formula, case, method, distance between the Pt and F atoms whose bond is broken in the reaction [Å], Pt-F MBO (bond broken on reaction), distance between the H and S atoms whose bond is broken in the reaction [Å], H-S MBO (bond broken on reaction), r(Pt–S) for the bond made in the reaction [Å], MBO(Pt–S) for the bond formed during the reaction
transition state for the gas-phase protolysis reaction PtF6 + CH3SH → Pt(CH3S)F5 + HF, "S = 1 pathway, step 2 of 2", ωB97X-D3(BJ), 2.45, 0.20, 3.44, 0.00, 2.62, 0.36